ordered Pb2Ge1.5Si1.5 [Imm2, #44], on the lattice of Sn4Ge3Si3
functional: DFT-r2SCAN
mean distance to the nearest neighbour: 2.535 Å
mean distance from the Pb site to its 4 nearest neighbours: 2.684 Å

Pt3Sb [P6_3/mmc, #194], on the lattice of Rh3Sb
functional: DFT-r2SCAN
mean distance to the nearest neighbour: 2.747 Å
mean distance from the Pt site to its 12 nearest neighbours: 2.778 Å

MgLu2IrO6 [R-3], on the lattice of MgLu2CoO6
functional: DFT-r2SCAN
mean distance to the nearest neighbour: 1.987 Å
mean distance from the Ir site to its 6 nearest neighbours: 1.962 Å

La2H2ClI3 [P3m1], on the lattice of Y2H2ClI3
functional: HSE06+D3
mean distance to the nearest neighbour: 2.685 Å
mean distance from the La site to its 3 nearest neighbours: 2.263 Å

MgScTa [I4mm, #107], on the lattice of MgScZr
functional: DFT-r2SCAN
mean distance to the nearest neighbour: 3.066 Å
mean distance from the Ta site to its 12 nearest neighbours: 3.137 Å

ZnTa2O6 [C2/m], on the lattice of CdTa2O6
functional: DFT-r2SCAN
mean distance to the nearest neighbour: 1.905 Å
mean distance from the Zn site to its 6 nearest neighbours: 2.282 Å

CaZnGe [P63/mmc], on the lattice of CaZnSi
functional: DFT-PBEsol
mean distance to the nearest neighbour: 2.658 Å
mean distance from the Ge site to its 3 nearest neighbours: 2.414 Å

LiAgO2 [Pmna, #53], on the lattice of PdAgO2
functional: DFT-PBEsol
mean distance to the nearest neighbour: 2.047 Å
mean distance from the Li site to its 4 nearest neighbours: 2.116 Å

Rh2In3 [P-3m1, #164], -2.4% uniaxial strain along [0001], other dimensions held
functional: DFT-r2SCAN
mean distance to the nearest neighbour: 2.675 Å
shortest distance from In to its first shell of neighbours: 2.666 Å
longest distance from In to its first shell of neighbours: 3.207 Å

ZnSnP2 [P-4m2, #115], +2% biaxial strain in the (001) plane, other dimensions held
functional: DFT-r2SCAN
mean distance to the nearest neighbour: 2.446 Å
shortest distance from P to its first shell of neighbours: 2.410 Å
longest distance from P to its first shell of neighbours: 2.554 Å

NbMoSe3Te [P3m1], -3% biaxial strain in the (0001) plane, other dimensions held
functional: r²SCAN+D3(BJ)
mean distance to the nearest neighbour: 2.573 Å
shortest distance from Mo to its first shell of neighbours: 2.516 Å
longest distance from Mo to its first shell of neighbours: 2.697 Å

SrSnV2O8 [P-3m1, #164], -4.5% biaxial strain in the (11-20) plane, other dimensions held
functional: DFT-r2SCAN
mean distance to the nearest neighbour: 1.773 Å
shortest distance from O to its first shell of neighbours: 1.634 Å
longest distance from O to its first shell of neighbours: 1.711 Å